| Compound | System | Method | Remark | Result |
|---|---|---|---|---|
| rutile TiO2 with 1 Sc for Ti and 1 V for Ti in 8 formula units | lowest arrangement found, stress-free, space group P1, the ideal rutile cell's axes a ≤ b | PBEsol on r2SCAN+rVV10 geometries | not checked against measurements | mean Born effective charge of Ti along a 5.62 e; mean Born effective charge of Ti along b 5.73 e; mean Born effective charge of Ti along c 7.12 e; mean Born effective charge of V along a 6.21 e; mean Born effective charge of V along b 5.07 e; mean Born effective charge of V along c 6.62 e |
| (Be, F) co-doped rutile TiO$_2$ with 1 Be replacing Ti and 2 F replacing O in 16 formula units | lowest-energy config. found, stress = 0, SG P1, ideal rutile axes, a ≤ b | PBEsol on r2SCAN+rVV10 geometries | not checked against measurements; the rutile cell is partly reconstructed; the rutile cell can't hold a distortion that may lower it | mean Born effective charge of Ti along a 5.89 e; mean Born effective charge of Ti along b 6.08 e; mean Born effective charge of Ti along c 7.00 e; mean Born effective charge of Be along a 2.38 e; mean Born effective charge of Be along b 1.78 e; mean Born effective charge of Be along c 2.75 e |
| 8-formula-unit anatase TiO$_2$ cell containing 1 substitutional Sc_Ti and 1 interstitial H_i | most stable configuration found, fully relaxed cell, Cm symmetry, parent anatase axes a ≤ b | PBEsol on r2SCAN+rVV10 geometries | not checked against measurements | mean Born effective charge of Ti along a 6.42 e; mean Born effective charge of Ti along b 6.06 e; mean Born effective charge of Ti along c 5.53 e; mean Born effective charge of Sc along a 4.62 e; mean Born effective charge of Sc along b 3.95 e; mean Born effective charge of Sc along c 4.13 e |
| rutile TiO$_2$ with 2 Sc_Ti and 1 V_O per 8-f.u. cell | fully strained (110) epilayer on SnO$_2$, lowest-energy configuration sampled, SG Cm, axes as in ideal rutile, a ≤ b | PBEsol on r2SCAN+rVV10 geometries | not checked against measurements; for one orientation of the dopants | mean Born effective charge of Ti along a 5.21 e; mean Born effective charge of Ti along b 5.21 e; mean Born effective charge of Ti along c 6.09 e; mean Born effective charge of Sc along a 4.33 e; mean Born effective charge of Sc along b 4.31 e; mean Born effective charge of Sc along c 4.77 e |
| anatase-phase TiO$_2$ doped with 3 Ti-site and 1 interstitial Sc per 16-formula-unit cell | lowest in energy of the arrangements tried, cell shape and volume relaxed, space group P1, parent anatase cell axes with a ≤ b | PBEsol on r2SCAN+rVV10 geometries | not checked against measurements | mean Born effective charge of Ti along a 6.22 e; mean Born effective charge of Ti along b 5.88 e; mean Born effective charge of Ti along c 5.37 e; mean Born effective charge of Sc along a 4.26 e; mean Born effective charge of Sc along b 4.18 e; mean Born effective charge of Sc along c 3.97 e |
| Be-substituted anatase TiO$_2$ with 1 Be on the Ti sublattice and 1 vacancy on the O sublattice per 16 f.u. | lowest in energy of the arrangements tried, cell shape and volume relaxed, space group P1, parent anatase cell axes with a ≤ b | PBEsol on r2SCAN+rVV10 geometries | not checked against measurements | mean Born effective charge of Ti along a 6.28 e; mean Born effective charge of Ti along b 6.13 e; mean Born effective charge of Ti along c 5.45 e; mean Born effective charge of Be along a 2.66 e; mean Born effective charge of Be along b 1.74 e; mean Born effective charge of Be along c 2.25 e |
| anatase TiO2 with 1 Ca for Ti and 2 F for O in 16 formula units | lowest arrangement found, stress-free, space group P-4m2, the ideal anatase cell's axes a ≤ b | PBEsol on r2SCAN+rVV10 geometries | not checked against measurements | mean Born effective charge of Ti along a 6.31 e; mean Born effective charge of Ti along b 6.31 e; mean Born effective charge of Ti along c 5.61 e; mean Born effective charge of Ca along a 2.43 e; mean Born effective charge of Ca along b 2.43 e; mean Born effective charge of Ca along c 2.69 e |
| anatase TiO2 | (112) film at +2% biaxial strain, space group C2/c, the ideal anatase cell's axes a ≤ b | PBEsol on r2SCAN+rVV10 geometries | not checked against measurements | mean Born effective charge of Ti along a 6.52 e; mean Born effective charge of Ti along b 6.52 e; mean Born effective charge of Ti along c 5.75 e; mean Born effective charge of O along a -3.26 e; mean Born effective charge of O along b -3.26 e; mean Born effective charge of O along c -2.88 e |
| 16-formula-unit anatase TiO$_2$ cell containing 1 substitutional Sr_Ti and 2 interstitial H_i | lowest in energy of the arrangements tried, cell shape and volume relaxed, space group C2, parent anatase cell axes with a ≤ b | PBEsol on r2SCAN+rVV10 geometries | not checked against measurements | mean Born effective charge of Ti along a 6.23 e; mean Born effective charge of Ti along b 6.23 e; mean Born effective charge of Ti along c 5.52 e; mean Born effective charge of Sr along a 2.57 e; mean Born effective charge of Sr along b 2.57 e; mean Born effective charge of Sr along c 2.77 e |
| perovskite SrTiO3 with 1 Ba for Sr in 4 formula units | (001) film at +1% biaxial strain, space group Pmm2, pseudocubic axes a ≤ b | PBEsol on r2SCAN+rVV10 geometries | not checked against measurements; for one orientation of the dopants | mean Born effective charge of Ti along a 6.43 e; mean Born effective charge of Ti along b 6.43 e; mean Born effective charge of Ti along c 7.15 e; mean Born effective charge of O along a -3.02 e; mean Born effective charge of O along b -3.02 e; mean Born effective charge of O along c -3.25 e |
| Hf-alloyed anatase TiO$_2$ with 1 Hf on the Ti sublattice per 8 formula units | (001) film at +2% biaxial strain, space group P2, the ideal anatase cell's axes a ≤ b | PBEsol on r2SCAN+rVV10 geometries | not checked against measurements | mean Born effective charge of Ti along a 6.23 e; mean Born effective charge of Ti along b 6.23 e; mean Born effective charge of Ti along c 5.66 e; mean Born effective charge of Hf along a 5.83 e; mean Born effective charge of Hf along b 5.83 e; mean Born effective charge of Hf along c 5.82 e |
| anatase TiO2 with 4 interstitial H and 1 Ti vacancy in 8 formula units | lowest in energy of the arrangements tried, cell shape and volume relaxed, space group P1, parent anatase cell axes with a ≤ b | PBEsol on r2SCAN+rVV10 geometries | not checked against measurements | mean Born effective charge of Ti along a 6.41 e; mean Born effective charge of Ti along b 6.02 e; mean Born effective charge of Ti along c 5.11 e; mean Born effective charge of O along a -3.01 e; mean Born effective charge of O along b -2.81 e; mean Born effective charge of O along c -2.36 e |
| rutile TiO$_2$ with 2 La_Ti and 1 V_O per 16-f.u. cell | lowest-energy config. found, stress = 0, SG P1, ideal rutile axes, a ≤ b | PBEsol on r2SCAN+rVV10 geometries | not checked against measurements; the rutile cell is partly reconstructed; the rutile cell can't hold a distortion that may lower it | mean Born effective charge of Ti along a 5.47 e; mean Born effective charge of Ti along b 5.52 e; mean Born effective charge of Ti along c 6.36 e; mean Born effective charge of La along a 4.05 e; mean Born effective charge of La along b 4.18 e; mean Born effective charge of La along c 5.11 e |
| r-TiO$_2$ (rutile phase) | (100) film strained 25% of the way to the lattice of IrO2, space group P42/mnm, the ideal rutile cell's axes | PBEsol on r2SCAN+rVV10 geometries | not checked against measurements; its symmetry isn't settled | mean Born effective charge of Ti along a 6.41 e; mean Born effective charge of Ti along b 6.41 e; mean Born effective charge of Ti along c 7.62 e; mean Born effective charge of O along a -3.21 e; mean Born effective charge of O along b -3.21 e; mean Born effective charge of O along c -3.81 e |
| barium- and tantalum-doped TiO$_2$ anatase (1 Ba and 2 Ta in place of titanium in 8 formula units) | lowest in energy of the arrangements tried, cell shape and volume relaxed, space group P2, parent anatase cell axes with a ≤ b | PBEsol on r2SCAN+rVV10 geometries | not checked against measurements | mean Born effective charge of Ti along a 5.80 e; mean Born effective charge of Ti along b 5.80 e; mean Born effective charge of Ti along c 5.12 e; mean Born effective charge of Ta along a 7.39 e; mean Born effective charge of Ta along b 7.39 e; mean Born effective charge of Ta along c 6.62 e |
| anatase polymorph of TiO$_2$ with substitution of 1 Ti by Y and 1 O by Cl in every 8 formula units | most stable configuration found, fully relaxed cell, Cm symmetry, parent anatase axes a ≤ b | PBEsol on r2SCAN+rVV10 geometries | not checked against measurements; functionals give different space groups | mean Born effective charge of Ti along a 5.83 e; mean Born effective charge of Ti along b 5.85 e; mean Born effective charge of Ti along c 5.52 e; mean Born effective charge of Y along a 3.75 e; mean Born effective charge of Y along b 4.46 e; mean Born effective charge of Y along c 4.28 e |